Simulation summary

wurtzite AlP (space group P6₃mc, #186), biaxially strained by -3.6% in the (112̄0) plane, cell otherwise fixed
functional: WC
directional harmonic mean hole mass ⟨1/m_h*⟩⁻¹: 0.400 m₀
energy relative to the unstrained structure: 36.08 meV/atom
mean biaxial stress (tension positive): -8.240 GPa